We ran DFT-r2SCAN on the point defect Os_Hf in monoclinic hafnium oxide (charge -2, atom: O with 3 Hf at 2.12 to 2.23 Å and 1 Os at 2.33 Å, 2.3 Å from the defect) and found that its Bader charge of O (ground state) is -1.30 e and its change in the Bader charge of O (from the perfect crystal) is 0.05 e.